Computed values

Ti<sub>24.6</sub>Al<sub>10.5</sub>O<sub>64.9</sub> glass / DFT (r2SCAN) (remark: a learned potential made the glass) / low-frequency dielectric constant: 20.544
glassy iron-tantalum-silicon (74 at.% Fe, 10 at.% Ta and 16 at.% Si) / DFT (r2SCAN) (remark: a learned potential made the glass) / harmonic heat capacity at 500 K: 0.376 J/(g K) / harmonic heat capacity at 600 K: 0.381 J/(g K)
Si<sub>21.6</sub>Al<sub>7</sub>B<sub>4.2</sub>P<sub>2.1</sub>O<sub>65.2</sub> glass / r2SCAN+rVV10 (remark: a learned potential made the glass) / minimum thermal conductivity at room temperature (Cahill-Pohl model): 1.1 W/m-K / high-T Cahill-Watson-Pohl minimum thermal conductivity: 1.2 W/m-K / v<sub>L</sub>: 5.96 km/s / transverse sound velocity: 3.48 km/s
(Ti<sub>0.78</sub>Zr<sub>0.22</sub>)O<sub>2</sub> glass / r2SCAN+rVV10 (remark: a learned potential made the glass) / minimum thermal conductivity at room temperature (Cahill-Pohl model): 1.2 W/m-K / high-T Cahill-Watson-Pohl minimum thermal conductivity: 1.4 W/m-K / v<sub>L</sub>: 6.49 km/s / transverse sound velocity: 3.35 km/s